r²SCAN ΔSCF on r²SCAN+rVV10 geometries gives an N atom (bonded to 2 C and Si, and to Al of the surface; one of 2 alike) of intact adsorbed SiH(NMe2)3 on clean (10-10)-oriented AlN surface (θ = 1.08 nm⁻²) (remark: not checked against measurements; at best metastable, as a reacted form is lower) a chemical shift ΔEb of the N 1s core level relative to N with 2 C and one Si as bonded neighbours in an isolated HSi(NMe2)3 molecule of 1.70 eV, a N 1s XPS binding energy shift due to initial-state effects, relative to N attached to 2 C and Si in 3DMAS vapor of 3.10 eV and a final-state (screening) part of the N 1s shift (relative to N bonded to 2 C and Si in gaseous SiH(NMe2)3) of -1.40 eV.

ωB97M-V//ωB97X-D3(BJ) predicts that the gas-phase dissociation GeH2(SMe2)⁺ → GeH2 + Me2S⁺ (remark: not checked against measurements) has a fragmentation energy at 0 K of 2.26 eV.

transition-state theory on optB88-vdW//r²SCAN+rVV10 gives (cyclopentadienyl)tris(dimethylamido)hafnium adsorbed on clean C54-TiSi₂(001) surface (1.57 nm² periodic slab model) (remark: not checked against measurements; the adsorbed molecule has a nearly broken bond; the slab has a lower form) an Arrhenius Ea for molecular desorption at 250 °C of 2.20 eV, a base-10 logarithm of the rate constant for desorption of the intact molecule in s⁻¹ at 150 °C of -4.2, a base-10 logarithm of the rate constant for desorption of the intact molecule in s⁻¹ at 250 °C of 0.8, a base-10 logarithm of the rate constant for desorption of the intact molecule in s⁻¹ at 350 °C of 4.2 and a base-10 logarithm of the rate constant for desorption of the intact molecule in s⁻¹ at 450 °C of 6.6.

optB88-vdW//r²SCAN+rVV10 gives the reaction N-H* + Ru(chd)(CO)3 → N-Ru(CO)3(chd·H)* (Ru(chd)(CO)3 = tricarbonyl(1,3-cyclohexadiene)ruthenium) on amorphous Si₃N₄ with surface densities of 4.3 NH₂ and 4.3 NH per nm² (1.16 nm² periodic slab model) (remark: not checked against measurements; its edge-sharing tetrahedra may be unusually reactive; one patch of a glass that a learned potential made; the slab has a lower form) a reaction energy from the separated reactants to the adsorbed products of 0.33 eV.

rev-vdW-DF2 predicts that one arsenic atom incorporated on the aluminum sublattice of NiAl at 4.2 Å below the Al/Ni-terminated (110) face has an As z-coordinate relative to the top atoms of the clean slab (positive towards vacuum) of -4.17 Å, a deviation of the arsenic atom from the regular lattice position of 0.00 Å, an As–Ni NN distance of 2.46 Å, an As–Al NN distance of 2.92 Å, a Bader net atomic charge Q(As) of -0.34 e and a maximal displacement magnitude among host atoms of 0.07 Å.

LAK on r²SCAN geometries predicts that an O atom (bonded to 1 In and 3 Zn; 3.98 Å from the defect) at an O vacancy holding one H (charge -1; as H on metal; the missing O was bonded to 1 In and 3 Ga; nearest metals Ga at 1.8 Å, Ga at 2.2 Å, In at 2.2 Å, Ga at 2.4 Å and Ga at 3.0 Å) in amorphous In-Ga-Zn-O (In:Ga:Zn = 1:3:2) (remark: such values missed their lab check; a learned potential made the glass; metals trap two of the electrons, and in HSE06 such forms are almost never as stable as charge +1; includes a lasting rearrangement of the glass) has a ¹⁷O quadrupole coupling constant (C_Q) of 1.83 MHz.

HSE06 (relaxed in HSE06) gives self-trapped holes (a peroxide at charge +2) in amorphous Ga-Zn oxide (Ga:Zn = 1:1) (on atoms within a few Å of an O site at the top of the valence band, originally bonded to Zn at 1.89 Å, Zn at 1.90 Å, Zn at 1.91 Å) (remark: a learned potential made the glass; not checked against measurements, and a related check on crystals missed; one site in one model) a (0/2+) CTL below the CBM of 2.43 eV and a (0/2+) CTL above the VBM of 0.44 eV.

PBE0-D3(BJ)/SMD//B3LYP-D4 predicts that the aqueous cleavage of the Ti-N bond of Ti(NH2)3-NHTi(NH2)3 (a cluster model of a nitrogen-rich nitride of Ti) by H3PO4 (3 added explicit waters, c(etchant) = 1 mol/L, via initial addition of the new group to the metal) (remark: this method missed its lab check; in ωB97M-V/SMD it lies below a neighboring minimum, so is no barrier from that side; includes the metal's uptake of water; the metal may hold too few waters; forms with a further bridge, which can be much lower, were left out) has a G(TS1) − G(separated reactants) for Ti–O formation at 25 °C of -375.8 kJ/mol.